DFT results

loss of one F atom from adsorbed SiF2N(CH3)2 to the surface, forming SiFN(CH3)2* and F*, on Si-terminated TaSi2(10-12) / harmonic transition-state theory on optB88-vdW//rev-vdW-DF2 (remark: the same calculation in rev-vdW-DF2 missed its lab check on barriers) / log10 of the forward rate constant in s⁻¹ (200 °C): 0.9 / log10 of the forward rate constant in s⁻¹ (300 °C): 3.0 / log10 of the forward rate constant in s⁻¹ (400 °C): 4.5 / log10 of the backward rate constant in s⁻¹ (300 °C, per site at unit coverages): 8.4
POF3 adsorbed on the Rh (211) facet / optB88-vdW//rev-vdW-DF2 (remark: the same calculation in rev-vdW-DF2 missed its lab check; some starts fell apart, so it may be short-lived) / adsorption energy (negative if bound): -0.89 eV / formation energy (against H2O(g), PH3(g), HF(g) and H2(g)): -2.81 eV
clean NiSi(010) (Pnma setting, b the shortest axis), surface Si atom (bonded to 4 Ni and Si, and to I of the adsorbate; 0.1 Å above the adsorbate-free surface's top heavy atom) beside reacted HI (split into I (on Si) and H (on Si)), adsorbate coverage of 0.89 per nm² / r2SCAN+rVV10 (remark: the thin slab distorts; the surface is metastable, as it has a lower form; other products may be lower) / shortest bond length Si-Ni: 2.26 Å / longest bond length Si-Ni: 2.43 Å / bond length Si-Si: 2.48 Å / bond length Si-I (to the adsorbate): 2.51 Å
H2O on Ge(100)-(2×1) with each dimer atom capped by a single Cl, non-dissociative adsorption, θ = 0.78 nm⁻² / rev-vdW-DF2//r2SCAN+rVV10 (remark: not checked against measurements) / adsorption energy (negative if bound): -0.50 eV
Cl loss from Ti(CH3)Cl3* to give Ti(CH3)Cl2* and Cl* on Si-terminated C49-TiSi2(021) (a axis shortest, b axis longest) / harmonic transition-state theory on RPBE//rev-vdW-DF2 (remark: the surface itself rearranges; DFT didn't follow the whole path) / log10 of the backward rate constant in s⁻¹ (300 °C, per site at unit coverages): 7.9
amorphous InGaZnO4, In atom (bonded to 5 O; 3.48 Å from the defect) at an O vacancy (charge +2; the missing O was bonded to 1 In, 2 Ga and 1 Zn; nearest metals Ga at 2.2 Å, Ga at 2.2 Å, In at 2.3 Å, Zn at 2.7 Å and In at 3.3 Å) / LAK on r2SCAN geometries (remark: such values missed their lab check, which had only other elements; a learned potential made the glass) / quadrupole coupling C_Q of ¹¹⁵In: -260 MHz
gaseous Ti(OH)⁺, triplet, cation of: hydroxotitanium / PBE0-D3(BJ)//ωB97X-D3(BJ) (remark: the singlet is spin-contaminated, so the true gap is probably about twice this; an electronic state is unsure) / electronic energy of the singlet relative to the triplet: 0.38 eV
BaAlGeF in #129, r2SCAN lattice parameters and atomic positions / PBEsol / mean Fermi velocity: 4.94 ×10⁵ m/s
melt-quenched MoO2 interlayer about 14 Å thick between bcc Mo(110) electrodes, lowest-energy structure of 3 small-cell samples, stack written from bottom to top, close-packed directions parallel / PBEsol + Landauer transport (remark: the same calculation in r2SCAN missed its lab check on sharp joins of pure metals; a learned potential made the glass; its magnetic state is unsure) / specific resistance: 12.9 fΩ m² / mean electron reflection probability: 93.9 % / Landauer conductance per area: 0.07254 ×10¹⁵ S/m²
organosilicate glass (SiCOH) with one methyl group to three Si (modelled as Si30C10O55H30), one triplet O2 molecule, at one cell's bottleneck, centred 1.83 Å from the nearest atom of the undisturbed glass, closest contact O to H 2.46 Å / r2SCAN+rVV10 (remark: not checked against measurements; the glass is a bond-switching model; the search can miss sites where the gas takes an electron or reacts) / barrier to permeation (highest point of the easiest path through the glass, relative to the free gas): -0.04 eV / barrier to diffusion (highest point of the easiest path through the glass, relative to the lowest site): 0.21 eV / zero-point correction to the barrier to permeation: 0.02 eV
one adsorbed Co atom on an Ni(111) substrate / transition-state theory on RPBE (remark: the same calculation in r2SCAN+rVV10 missed its lab check on barriers; only a scale, as the barrier is under 3 kT) / rate per path of hopping in the easiest direction (250 °C): 2.7e+11 s⁻¹ / rate per path of hopping in the easiest direction (400 °C): 4.4e+11 s⁻¹
reaction Ru(Cp)* → Ru(cyclo[CCHCHCHCH])* + H* on Ru/Si-terminated CsCl-type RuSi(110) / rev-vdW-DF2 (remark: this method puts whole depositions too far uphill) / reaction energy (each species adsorbed separately): 0.67 eV
aqueous Al(OH)2(H2O)-OAl(OH)2(H2O) + NH3 reaction (Al–O cleavage, Al2O3 cluster model), microsolvated by 3 extra waters, 1 mol/L etchant, metal binds the entering ligand first / ωB97M-V/C-PCM//B3LYP-D4 (remark: this method missed its lab check; the metal has fewer neighbors than in many solids, so may react far more easily than its film; the metal may hold too few waters; ωB97M-V's barriers on metals are below measured ones; forms with a further bridge, which can be much lower, were left out) / Gibbs energy barrier at 25 °C (largest rise from the reactants or any minimum reached first): 53.0 kJ/mol / log10 of the Eyring rate per bond in s⁻¹ (25 °C, 1 mol/L of etchant): 3.5
Si(111) covered by 1 ML H (one per top Si atom), etch step (*Si)Si(OH)3 + HF(g) → *SiH + SiF(OH)3(g) (HF breaking the last Si-Si back bond; once the site has reacted with 2 H2O), cell area 1.15 nm² / transition-state theory on ωB97M-V//r2SCAN+rVV10 with a CCSD(T) cluster correction (remark: r2SCAN+rVV10 missed its lab check on barriers) / log10 of the rate of crossing the barrier in s⁻¹ (from the gas at 1 Torr, per free site, 25 °C): -21.1 / log10 of the rate of crossing the barrier in s⁻¹ (from the gas at 1 Torr, per free site, 250 °C): -11.1 / log10 of the rate of crossing the barrier in s⁻¹ (from the gas at 1 Torr, per free site, 600 °C): -5.6 / log10 of the rate constant of crossing the barrier in s⁻¹ (from the adsorbed state, 25 °C): -18.1 / log10 of the rate constant of crossing the barrier in s⁻¹ (from the adsorbed state, 250 °C): -5.1 / log10 of the rate constant of crossing the barrier in s⁻¹ (from the adsorbed state, 600 °C): 1.8
reaction Ru(Me-amd)(CO)2* → Ru(CO)2* + Me-amd* on Ru(10-11), Me-amd: N,N'-dimethylacetamidinate / harmonic transition-state theory on RPBE//rev-vdW-DF2 / log10 of the forward rate constant in s⁻¹ (200 °C): 6.9 / log10 of the forward rate constant in s⁻¹ (300 °C): 8.0 / log10 of the forward rate constant in s⁻¹ (400 °C): 8.7 / log10 of the backward rate constant in s⁻¹ (300 °C, per site at unit coverages): 5.5
SiH3OC(CH3)(CHC(CH3)(O))(a) → SiH2OC(CH3)(CHC(CH3)(O))(a) + H(a) on CoSi (100) with Co/Si termination / rev-vdW-DF2 (remark: it probably has a faster way to split) / Si-H distance in the transition state (breaking bond): 2.43 Å / magnitude of the transition state's imaginary frequency (rigid slab): 343 cm-1 / net Bader charge on the adsorbate in the transition state: -0.88 e / zero-point correction to the forward barrier: -0.04 eV
BuNH2 adsorbed on amorphous Si2N2O with 1.7 NH2, 3.4 OH and 3.4 NH per nm², coverage 0.85 per nm², intact / r2SCAN+rVV10 (remark: one small patch, and a learned potential made the glass; the surface is metastable, as it has a lower form) / net Bader charge on the adsorbate: 0.11 e / vacuum level shift on adsorption: -0.21 eV
SiOCH(CH2N(CH3)2)(CH3) adsorbed on Si-terminated NiSi2(111) / rev-vdW-DF2 / shortest bond from adsorbate N to surface Si: 2.15 Å / shortest bond from adsorbate O to surface Si: 1.81 Å / shortest bond from adsorbate Si to surface Ni: 2.46 Å / shortest bond from adsorbate Si to surface Si: 2.46 Å / longest C-C bond length within the adsorbate: 1.54 Å / longest C-N bond length within the adsorbate: 1.50 Å
(2×1)-reconstructed Si(100) with each dimer atom capped by a single Cl compared with amorphous SiO2 bearing 4.1 OH/nm², initial uptake of (tert-butyl)phosphine with no inhibitor, gas-phase precursor at a pressure of 10 Pa / transition-state theory on r2SCAN+rVV10 (no better than guessing on published processes) (remark: this method missed its lab check on sticking probabilities; first steps on ideal surfaces, not a film's selectivity; one patch of a glass that a learned potential made; the limits are for a further step that takes 1 s or no time; the slab has a lower form; this approach missed its lab check on selectivity; uptake on Cl-terminated Si is rough; uptake on SiO2 may be too low) / lower limit of log10 of the uptake rate on Cl-terminated Si over that on SiO2 (400 °C): 6.6 / lower limit of log10 of the uptake rate on Cl-terminated Si over that on SiO2 (500 °C): 5.8 / lower limit of log10 of the uptake rate on Cl-terminated Si over that on SiO2 (600 °C): 5.1 / upper limit of log10 of the uptake rate on Cl-terminated Si over that on SiO2 (400 °C): 8.6 / upper limit of log10 of the uptake rate on Cl-terminated Si over that on SiO2 (500 °C): 7.4 / upper limit of log10 of the uptake rate on Cl-terminated Si over that on SiO2 (600 °C): 6.6
Mo(PF2)2(PF3)2 adsorbed on the Mo (110) facet / rev-vdW-DF2 (remark: some starts fell apart, so it may be short-lived) / net Bader charge on the adsorbate: -1.36 e / work function change on adsorption (one adsorbate per 1.75 nm²): 0.56 eV / highest harmonic wavenumber of the adsorbate: 836 cm-1
dissociation of RuCl(OH)⁺ into RuCl and OH⁺ in the gas phase / ωB97M-V//ωB97X-D3(BJ) (remark: not checked against measurements) / dissociation energy at 0 K: 7.42 eV
free-standing (010) slab of antipolar orthorhombic (Pbca) ZrO2 with 4 cation layers, indexed with a = 10.1 Å, b = 5.3 Å, c = 5.1 Å, no adsorbates / one-shot HSE06 on r2SCAN+rVV10 orbitals and geometries (remark: this method missed its lab check; the k-mesh can miss a band edge) / ionisation energy (from the bulk band edge, mean of both faces): 9.63 eV
gas-phase bond fission of RuOF2 yielding RuF2 + O / CCSD(T)//ωB97X-D3(BJ) (remark: not checked against measurements; some of this molecule's thresholds have a large triples correction) / bond dissociation energy at 0 K: 4.27 eV
wurtzite GaN with Sc on 25% of the cation sites, stress-free, one quasi-random Ga36Sc12N48 cell, uniform polarization reversal through the layered hexagonal structure / r²SCAN / spontaneous polarization (half the charge switched along c): 121.1 μC/cm²